Calculated properties

| Formula | Case | Method | Remark | Result |
|---|---|---|---|---|
| amorphous SiO$_{2}$ with 4.1 OH/nm² | (diisopropylamino)silane adsorbed, slab cell with a surface area of 1.45 nm² | r2SCAN+rVV10 | one patch of a glass that a learned potential made; the reference surface relaxed to a lower form; the slab has a lower form | shortest distance from the molecule's N to the surface's H 1.60 Å; net charge of the adsorbed molecule by Bader charge analysis 0.12 e |
| F/NH-terminated amorphous Si$_{3}$N$_{4}$ (4.3 F nm⁻², 4.3 NH nm⁻²) | (dimethylamino)trimethylsilane adsorbed, slab cell with a surface area of 1.16 nm² | r2SCAN+rVV10 | one patch of a glass that a learned potential made; the slab has a lower form | shortest distance from the molecule's N to the surface's H 2.03 Å; net charge of the adsorbed molecule by Bader charge analysis 0.05 e |
| amorphous TiO$_{2}$ with 4.1 OH/nm² | tetrakis(dimethylamido)hafnium adsorbed on a full inhibitor layer of pyridine (bound by pyridine + H* → C5H6N*; 1.4 per nm²), slab cell with a surface area of 1.46 nm² | r2SCAN+rVV10 | one patch of a glass that a learned potential made; the reference layer relaxed to a lower form | shortest distance from the molecule's N to the surface's H 2.02 Å; shortest distance from the molecule's N to the surface's Ti 2.17 Å; shortest distance from the molecule's Hf to the surface's O 2.20 Å; vertical position of the precursor's Hf atom relative to the topmost non-hydrogen atom of the unperturbed layer, positive above -0.3 Å; net charge of the adsorbed molecule by Bader charge analysis 0.19 e |